Simulation summary

compound & symmetry & system & method & remark & result \\
\hline
tetragonal Mn$_{3}$CoPtNi & P4mm, tetragonal & - & SevenNet-l3i5 (machine-learned potential) & - & heat of formation -0.19 eV atom⁻¹ \\
MgAg2SiTe3S & P1 & - & HSE & - & calculated E$_{gap}$ 2.01 eV \\
Sr2AuSb & Fm-3m & - & r²SCAN & - & ν$_{VRH}$ 0.253; polycrystalline P-wave velocity 3.313 km/s; polycrystalline transverse sound velocity 1.905 km/s; Θ$_{D}$ (elastic) 201.1 K \\
tetragonal RhCo$_{3}$Al$_{4}$ & P4/mmm, tetragonal & uniaxially strained by +1.5% along [001] & r²SCAN & - & density of states N(E) averaged over approximately E$_{F}$ ± 0.2 eV 0.460 states/eV per atom; total energy per atom referenced to zero strain 2.102 meV/atom; σ$_{uniaxial}$ (tensile > 0) 3.909 GPa \\
C7H6ClN3O4S2 & P1 & - & MS1 & - & calculated E$_{gap}$ 3.84 eV \\
TaCoIrAl5 & P1 & - & MACE-MPA-0 (machine-learned potential) & doubtful: it relaxed to a cell whose proportions differ from the given one's by over 8% & G$_{VRH}$ 47.54 GPa; polycrystalline Young's modulus (Hill) 129.1 GPa; highest Γ-point phonon frequency of the simulation cell 368.5 cm-1; ΔE vs. Pmm2 order 11.49 meV/atom; ν$_{VRH}$ 0.358; polycrystalline P-wave velocity 5.145 km/s \\
hexagonal YGaCO & P6$_{3}$mc, hexagonal & - & ωB97X & - & calculated E$_{g}$^dir 8.093 eV; median energy of optical transitions 11.74 eV \\
rhombohedral ordered Cd$_{0.6}$Hg$_{0.2}$Zn$_{0.2}$S & R3m, rhombohedral & - & GGA-PBEsol & - & calculated E$_{gap}$ 0.54 eV \\
hexagonal WTa$_{3}$Te$_{8}$ & P-6m2, hexagonal & at a pressure of 2 GPa & HSE & - & density of states N(E) averaged over approximately E$_{F}$ ± 0.4 eV 0.427 states/eV per atom \\
rhombohedral Cu$_{3}$NbSeTe$_{3}$ & R3m, rhombohedral & - & vdW-DF3-opt2 & - & directionally averaged hole effective mass (harmonic mean) 0.358 m0 \\
Ag2CuPTe4 & #82 & - & r²SCAN & - & lattice parameter a 6.301 Å; c-axis lattice parameter 11.58 Å; density 5.929 g/cc; nearest-neighbor distance averaged over all atoms 2.595 Å \\
cubic TaRuNi$_{4}$ & F-43m, cubic & - & PBEsol+SOC & - & calculated E$_{gap}$ 0.00 eV \\
Hf3Pt2FeAl3 & P-62m & - & HSE & - & spin polarization P close to the Fermi level -42.02 %; max. atomic spin moment m$_{s}$ 2.227 μB \\
trigonal Ti$_{7}$W$_{6}$O$_{30}$ & P3, trigonal & - & vdW-DF3-opt1 & - & density of states N(E) averaged over approximately E$_{F}$ ± 0.4 eV 0.285 states/eV per atom \\
IrNi5 & P-62m & +0.75% biaxial strain in the (0001) plane & r²SCAN & - & volume per atom 11.4 Å³/atom \\
AgCu4AuSn2 & Pmm2 & - & MS1 & - & calculated E$_{gap}$ 0.00 eV \\
Sn3Si4C5 & P3m1 & - & HSE & - & density of states N(E) averaged over approximately E$_{F}$ ± 0.4 eV 0.132 states/eV per atom \\
LaIrSiP & P4/nmm & - & GGA-PBEsol & - & c$_{33}$ 200.3 GPa; c$_{44}$ 43.26 GPa; ν$_{VRH}$ 0.265; polycrystalline P-wave velocity 4.990 km/s; polycrystalline transverse sound velocity 2.823 km/s; Θ$_{D}$ (elastic) 347.8 K \\
rhombohedral Ga$_{6}$AlAs$_{6}$Sb & R3m, rhombohedral & - & PET-OMat-S+D3(BJ) (machine-learned potential) & - & G$_{VRH}$ 37.50 GPa; polycrystalline Young's modulus (Hill) 93.86 GPa; c$_{11}$ 119.1 GPa; c$_{12}$ 37.53 GPa; c$_{13}$ 31.21 GPa; c$_{33}$ 128.8 GPa \\
CuNi2InSb & P3m1 & - & PET-OMat-S (machine-learned potential) & - & volume per atom 16.2 Å³/atom \\
trigonal ordered HgBeSe$_{0.5}$Te$_{1.5}$ & P3m1, trigonal & - & PET-OMat-S (machine-learned potential) & - & G$_{VRH}$ 19.90 GPa; polycrystalline Young's modulus (Hill) 51.74 GPa; c$_{11}$ 61.97 GPa; c$_{12}$ 27.17 GPa; c$_{13}$ 30.92 GPa; c$_{33}$ 95.86 GPa \\
tetragonal Sr$_{2}$Cu$_{2}$MgO$_{2}$Se$_{2}$ & I4/mmm, tetragonal & - & HSE & - & lattice parameter a 4.068 Å; c-axis lattice parameter 18.40 Å; density 5.634 g/cc; nearest-neighbor distance averaged over all atoms 2.376 Å; minimum distance from Mg to its nearest neighbors 2.034 Å; longest Mg bond length in the first coordination shell 2.034 Å \\
Ta2Ag3 & I4/mmm & - & OFR2 & - & volume per atom 16.9 Å³/atom \\
cubic perovskite BaNbO3 & Pm-3m & - & GGA-PBEsol & - & ν$_{VRH}$ 0.273; polycrystalline P-wave velocity 6.840 km/s; polycrystalline transverse sound velocity 3.822 km/s; Θ$_{D}$ (elastic) 531.9 K \\